gadolinium tantalum oxide Gd6TaO12 (No. 148) by r2SCAN meta-GGA → mean atomic volume 14.1 A^3/atom